* AgZn2GaSe4 [Pm]: HSE06 theoretical electronic band gap 0.57 eV
* InSe, freestanding sheet, +0.8% uniaxial strain along a shortest lattice vector: PBE0@PBE theoretical electronic band gap 2.80 eV
* CaSi2O5 [C2/c], on the lattice of CaGe2O5: AK13 theoretical electronic band gap 5.00 eV
* CH3F2NOS [P-1], -1% biaxial strain in the (100) plane: r²SCAN+D3(BJ) theoretical electronic band gap 5.66 eV
* Ti5Ge [P-62m]: OFR2 theoretical electronic band gap 0.00 eV
* Au2Ag6As [Immm], on the lattice of Au2Ag6Sb: HSE06 theoretical electronic band gap 0.00 eV
* B20 FeSi: M06-SX theoretical electronic band gap 2.04 eV [experiment: band gap = 0.06 eV (ε, B20)]
* Co2Ag3Al3 [P4/mmm]: HSEsol theoretical electronic band gap 0.00 eV
* RbKCu4Cl4I2 [Pm], +3% biaxial strain in the (100) plane: r²SCAN0 theoretical electronic band gap 4.38 eV
* LuHI2 [P63/mmc], +1.6% uniaxial strain along [11-20], other dimensions held: HSE06+D3 theoretical electronic band gap 3.79 eV
* CsRbAg6Te4 [C2/m], +1.6% uniaxial strain along [001], other dimensions held: LDA theoretical electronic band gap 1.91 eV
* ScIn3AlN5 [R3m]: HISS theoretical electronic band gap 2.20 eV